Simulation summary

[r2SCAN] gamma-calcium orthogermanate, neutral missing germanium atom, under germanium-rich conditions: change of net moment = 0.0 μB
[r²SCAN with HSE06 band edges] N₅Si₃Y (P2₁2₁2₁), holmium-for-yttrium substitution, optimal growth conditions for forming the defect (remark: further charges may be stable): formation energy with Fermi level in mid gap = 0.13 eV